Calculated properties

InGa₃AsBiSb₂ (Fmm2, No. 42)
functional: PET-OMAD-S (machine-learned potential)
incompressibility: 47 GPa

IrCu₂Al₄ (Cmmm, No. 65)
functional: HSE06 hybrid DFT
incompressibility: 144 GPa

Al3InO6 (C2/m)
functional: SevenNet-0 (machine-learned potential)
incompressibility: 161 GPa

Ag₃PtAu₄Al₈ (P1, No. 1)
functional: PET-OMat-S (machine-learned potential)
incompressibility: 96 GPa

ZrNb₂C₂ (Immm, No. 71)
functional: DFT (PBEsol)
incompressibility: 208 GPa

K₂Ag₂ZrTe₄ (C222, No. 21)
functional: DFT (PBEsol)
incompressibility: 23 GPa

Ti₃Mo₂Ni (P4/mmm, No. 123)
functional: SevenNet-0 (machine-learned potential)
incompressibility: 179 GPa

BaCa₂ZnSe₄ (Cmcm, No. 63)
functional: DFT (PBEsol)
incompressibility: 47 GPa

Cs₂PdH₄ (I4/mmm, No. 139)
functional: AM05
incompressibility: 11 GPa

Cu₄Sn₃Bi (Pmm2, No. 25)
functional: SevenNet-l3i5 (machine-learned potential)
incompressibility: 74 GPa

Ba3Fe2ZnO9 (P-3m1)
functional: SevenNet-0 (machine-learned potential)
incompressibility: 117 GPa

Mn₂IrPtSn₂ (P-4m2, No. 115)
functional: HSE06 hybrid DFT
incompressibility: 115 GPa

Mn2SSe2 (R-3m)
functional: rVV10
incompressibility: 37 GPa

In₂TeS₄ (I4/m, No. 87)
functional: DFT (PBEsol)
incompressibility: 20 GPa

PbFe₂HfO₆ (Amm2, No. 38)
functional: SevenNet-0 (machine-learned potential)
remark: not the ground state
incompressibility: 68 GPa

MgBeZn₂Te₄ (P3m1, No. 156)
functional: DFT (PBEsol)
incompressibility: 47 GPa

Pd₄NiCuSn₂ (Pmmm, No. 47)
functional: SevenNet-l3i5 (machine-learned potential)
incompressibility: 134 GPa

Ba2ThAg2Se5 (C2/m)
functional: DFT (PBEsol)
incompressibility: 43 GPa

Y₂FeRu₃As₂P₂ (C2, No. 5)
functional: MACE-MPA-0 (machine-learned potential)
incompressibility: 135 GPa

Hg₂Zn₂SeTe₃ (P3m1, No. 156)
functional: PET-OMAD-S (machine-learned potential)
incompressibility: 46 GPa

SrAuP (I-4m2, No. 119)
functional: DFT (PBEsol)
incompressibility: 75 GPa

Sr₃Ca₃Sn₂Si (P-62c, No. 190)
functional: PET-MAD-S 1.6 (machine-learned potential)
incompressibility: 32 GPa

Ba₂Sr₂P₂O (I4/mmm, No. 139)
functional: HSE06 hybrid DFT
incompressibility: 50 GPa

Ag₂InGaSeTe₃ (P1, No. 1)
functional: MACE-MPA-0 (machine-learned potential)
incompressibility: 38 GPa

Nb₈Mn₃Fe₅ (Pm-3m, No. 221)
functional: DFT (PBEsol)
incompressibility: 226 GPa

MgPbSSe (P2/m, No. 10)
functional: DFT (PBEsol)
incompressibility: 63 GPa

NbNiSi2 (P4/nmm)
functional: MACE-MPA-0 (machine-learned potential)
incompressibility: 175 GPa

ZnLaSn (I4/mmm, No. 139)
functional: PET-OMat-S (machine-learned potential)
incompressibility: 55 GPa

CrMn₃Te₈ (R-3m, No. 166)
functional: rVV10
incompressibility: 32 GPa

Zn₆TeSe₅ (C2, No. 5)
functional: Stillinger-Weber (force field)
incompressibility: 90 GPa

Cr₃Mn₄ (I4/mmm, No. 139)
functional: DFT (PBEsol)
incompressibility: 294 GPa

Nb₃Ti₃Ge₂Si (P-62m, No. 189)
functional: PET-MAD-S 1.6 (machine-learned potential)
incompressibility: 156 GPa